compound	system	functional	remark	electron affinity (from the bulk band edge, mean of both faces) [eV]
a free-standing (-111) film of 5 cation layers cut from monoclinic (P21/c) HfO2	with 3 NH3 taken up on each face per 44 Å² cell	r2SCAN+rVV10	not checked against measurements; sensitive to the arrangement of H; the k-mesh can miss a band edge	-0.08